the aqueous cleavage of the Si-Si bond of SiF3-Si(SiH3)2GeH3 (a cluster model of SiGe) by HF2⁻, 3 further explicit waters, etchant at 1 mol/L, associative path by ωB97M-V/SMD//B3LYP-D4 (remark: this method missed its lab check; no saddle was found, so a constrained structure stands in for it) => Gibbs energy of the first transition state relative to the separated reactants (Si-F forms, 25 °C) 21.7 kJ/mol
the aqueous cleavage of the Si-O bond of SiF2-O in the ring SiF2O(SiH2O) (a cluster model of strained SiO2) by H3PO4, 3 further explicit waters, etchant at 1 mol/L, associative path by PBE0-D3(BJ)/SMD//B3LYP-D4 (remark: this method missed its lab check; no saddle was found, so a constrained structure stands in for it) => Gibbs energy of the first transition state relative to the separated reactants (Si-O forms, 25 °C) 32.9 kJ/mol
water-only wet step that hydrolyses the Si-O bond of Si(OH)3-OSi(CH3)3 (silylated oxide or low-k film cluster model), associative route in pure H₂O, 3 explicit waters in addition to the reactants by ωB97M-V/SMD//B3LYP-D4 (remark: this method missed its lab check; in ωB97M-V/SMD it lies below a neighboring minimum, so is no barrier from that side) => Gibbs energy of the first transition state relative to the separated reactants (Si-O forms and 2 H transfers, 25 °C) 95.2 kJ/mol, Gibbs energy of the second transition state relative to the separated reactants (H transfer, 25 °C) 93.9 kJ/mol, Gibbs energy of the third transition state relative to the separated reactants (Si-O breaks, 25 °C) 75.7 kJ/mol
Si-N bond breaking by H2O (H3PO4-assisted, aqueous, Si3N4 cluster model Si(NH2)F2-N(SiH3)2), 1 M etchant, 3 more waters treated explicitly, associative channel by ωB97M-V/SMD//B3LYP-D4 (remark: this method missed its lab check) => Gibbs energy of the first transition state relative to the separated reactants (Si-O forms, 25 °C) 32.6 kJ/mol
AlCl2(H2O)-PH2 + Br2 reaction in water (Al–P bond oxidation, cluster model of AlP), reactants plus 3 explicit H2O, etchant conc. 1 M, multistep oxidative route by LC-ωPBE-D3(BJ)/SMD//B3LYP-D4 (remark: this method missed its lab check; no saddle was found, so a constrained structure stands in for it; includes the metal's uptake of water; the metal may hold too few waters) => Gibbs energy of the first transition state relative to the separated reactants (P-Br forms and Br-Br breaks, 25 °C) -3.4 kJ/mol
the aqueous cleavage of the Si-H bond of SiH(SiH3)F-H (a cluster model of silicon) by water, 3 further explicit waters, in pure water, associative path by PBE0-D3(BJ)/SMD//B3LYP-D4 (remark: this method missed its lab check; in ωB97M-V/SMD it lies below a neighboring minimum, so is no barrier from that side) => Gibbs energy of the first transition state relative to the separated reactants (Si-O forms and 2 H transfers, 25 °C) 57.2 kJ/mol
reaction in which peracetic acid oxidizes the Ge–Sn bond of the GeSn model cluster Ge(OH)3–SnH3 in water, reactants plus 3 explicit H2O, etchant conc. 1 M, multistep oxidative route by r²SCAN-D4/SMD//B3LYP-D4 (remark: this method missed its lab check; a structure keeps a stray imaginary mode) => Gibbs energy of the first transition state relative to the separated reactants (Ge-O forms, 25 °C) 69.1 kJ/mol
wet-etch step in which aqueous HF2⁻ and NH4⁺ together break the Ga-O bond of the Ga2O3 model Ga(OH)2(H2O)-OGa(OH)2(H2O), 3 additional explicit water molecules, 1 M preassociated etchant, incoming ligand binds to the metal first by LC-ωPBE-D3(BJ)/SMD//B3LYP-D4 (remark: this method missed its lab check; includes the metal's uptake of water; the metal may hold too few waters; forms with a further bridge, which can be much lower, were left out) => Gibbs energy of the first transition state relative to the separated reactants (Ga-F forms, 25 °C) 7.8 kJ/mol, Gibbs energy of the first intermediate relative to the separated reactants (with the bond whole and a new group other than water on the metal, 25 °C) -24.4 kJ/mol, Gibbs energy of the second transition state relative to the separated reactants (Ga-F forms and H transfer, 25 °C) -9.8 kJ/mol